First-principles data

C₃IN (P2₁/m) by rVV10 → volume 21 Å³ per atom
Cs2PoBrCl5 (I4mm), +3% biaxial strain in the (100) plane, other dimensions held by rev-vdW-DF2 → theoretical band gap 3.1 eV
ScRuGe (P6̄2m) by WC → density of states within about 0.2 eV of the Fermi level 0.336 states/eV per atom
ScPtPd₂ (P4/mmm), at a pressure of 10 GPa by hybrid DFT (HSE06) → lowest optical phonon at the zone centre (negative if imaginary) 138.3 cm⁻¹
YNiB₂ (Amm2), at a pressure of 6 GPa by DFT (PBEsol) → density of states within about 0.2 eV of the Fermi level 0.680 states/eV per atom, mean Fermi velocity 2.598 10⁵ m/s
Nb2MoZn (P4/mmm) by hybrid DFT (HSE06) → bulk modulus 185 GPa
NaKO (R3m) by DFT (PBEsol) → volume 19 Å³ per atom
Pb₂BiSbSe₅ (Cm) by DFT (r2SCAN) → formation energy -0.5 eV per atom
Li₂RbPS₄ (I4̄2m) by r2SCAN+SOC → hole mass (harmonic mean over directions) 1.832 m_e
YScN₂ (P3m1) by DFT (PBEsol) → shear modulus (Hill average) 138.8 GPa, Young's modulus (Hill average) 334.1 GPa, elastic constant C11 367.4 GPa, elastic constant C12 98.24 GPa, elastic constant C13 94.17 GPa, elastic constant C33 382.4 GPa
NbGe (P63/mmc) by SevenNet-0 (machine-learned potential) → formation energy -0.2 eV per atom
Sr3Ag2Mg2P4 (P-3m1) by PET-OMAD-S (machine-learned potential) → formation energy -0.9 eV per atom
C (carbon) (Fd3̄m), under uniaxial strain of -1.2% in the [111] direction by GFN1-xTB (tight binding) → energy relative to the unstrained cell 3.312 meV/atom, uniaxial stress, positive in tension -16.00 GPa
RuAl₃ (Pm3̄n) by hybrid DFT (HSE06) → density of states within about 0.2 eV of the Fermi level 0.303 states/eV per atom
HfTi2Ga (P4/mmm) by DFT-LDA → formation energy -0.3 eV per atom
TaVMoP₃ (Cm) by hybrid DFT (HSE06) → density of states within about 0.2 eV of the Fermi level 0.355 states/eV per atom
Si₂GeSn (Cm) by PET-OMat-S (machine-learned potential) → formation energy 0.2 eV per atom
Ti₂SiC (R3m) by vdW-DF2 → formation energy -0.6 eV per atom
Ru4RhAl5 (P4/mmm) by optB88-vdW → formation energy -0.8 eV per atom
IrAgCu₂ (P4/mmm), at a pressure of 10 GPa by hybrid DFT (HSE06) → volume 13 Å³ per atom
RbTaN₂ (R3̄m) by DFT (PBEsol) (remark: without LO-TO splitting) → highest zone-center phonon 651 cm⁻¹
Rb2PdF3Br (Amm2) by SevenNet-l3i5 (machine-learned potential) → shear modulus (Hill average) 7.46 GPa, Young's modulus (Hill average) 19.28 GPa, Poisson's ratio (Hill average) 0.293, longitudinal speed of sound in a polycrystal 2.515 km/s, transverse speed of sound in a polycrystal 1.362 km/s, elastic Debye temperature 155.9 K
WMoPt₂ (P4/mmm) by PET-OMAD-S (machine-learned potential) (remark: without LO-TO splitting) → highest zone-center phonon 221 cm⁻¹
NbMo (Imma) by hybrid DFT (HSE06) (remark: doubtful: it includes the strain energy of another functional's geometry) → energy relative to the CsCl type structure 8.07 meV/atom
Ag₂ScF₅ (Immm), same cell size and shape as Ag₂AlF₅ by DFT (r2SCAN) → theoretical smallest direct gap 1.958 eV
Ba₃Pb₂SnS₆ (C2) by DFT (PBEsol) → transverse speed of sound in a polycrystal 2.026 km/s, elastic Debye temperature 219.7 K
W₃TiC₄ (Amm2) by DFT (PBEsol) → density of states within about 0.2 eV of the Fermi level 0.603 states/eV per atom
BaCu₂HfS₄ (I222) by DFT (r2SCAN) → theoretical smallest direct gap 1.810 eV
CaLa2Cd3 (P4/mmm) by SevenNet-0 (machine-learned potential) → lowest optical phonon at the zone centre (negative if imaginary) 37.75 cm⁻¹
PtRh₃ (P4/mmm), same cell size and shape as PtAu₃ by PBEsol+SOC → density of states within about 0.2 eV of the Fermi level 1.940 states/eV per atom, mean Fermi velocity 2.786 10⁵ m/s
VRuTaO6 (P42nm) by DFT (r2SCAN) (remark: doubtful) → formation energy -2.3 eV per atom
Mg₃Zn₂O₅ (C2/m) by MACE-MPA-0 (machine-learned potential) → shear modulus (Hill average) 88.35 GPa, Young's modulus (Hill average) 223.6 GPa, Poisson's ratio (Hill average) 0.266, longitudinal speed of sound in a polycrystal 7.613 km/s, transverse speed of sound in a polycrystal 4.301 km/s, elastic Debye temperature 664.1 K